According to r2SCAN+D3(BJ), monoclinic Ta<sub>2</sub>CSe<sub>2</sub> (#12) has a volume of 17.3 Å³ per atom.